DFT results

crystal, symmetry, case, measured, theory, calculated energy band gap [eV]
CuNbO3, "C2/m, No. 12", -, band gap = 2.0 eV (monoclinic), RS-DDH, 2.62
Ti2NbTe2, "I4/mmm, No. 139", -, -, rVV10, 0.00
BaLiMg2, P4/mmm, -, -, GGA-PBEsol, 0.00
Co2C, Pnnm, "+2.4% uniaxial strain along [100], other dimensions held", -, GGA-PBEsol, 0.00
β-NiMn, -, +1.6% uniaxial strain along [110], "unstrained NiMn (L1_0, P4/mmm): band gap = 0 eV (a metal, no gap)", HSE, 0.00
CdAl4As4S, "R3m, No. 160", +1.5% biaxial strain in the (0001) plane, -, mTASK, 2.99
Sc3Te2S2, "C2/m, No. 12", -, -, HISS, 0.00
Cu2HgSnTe4, "I-42m, No. 121", +1.5% biaxial strain in the (001) plane, -, HSE, 0.37
Na2GeBr2Cl2, Cmmm, +3% uniaxial strain along [010], -, AM05, 2.80
InAl2N3, "I-4m2, No. 119", at 20 GPa, -, GGA-PBEsol, 2.18
OBr2, "I4_1/amd, No. 141", -, -, TASK, 0.84
KGaS2, I4/mcm, -, -, optB88-vdW, 2.85
cotunnite-type PbBr2, -, -, band gap = 4.23 eV (from exciton spectrum), DD-r²SCANH, 4.52
galena (PbS), Fm-3m, +1.5% shear strain between [110] and [001], unstrained PbS (Fm-3m): band gap = 0.42 eV (300 K), rVV10, 0.36
SiGe7, P-4m2, -, -, SCAN, 0.36
Hg2Zn3S5, "R3m, No. 160", -, -, M08-SO, 3.16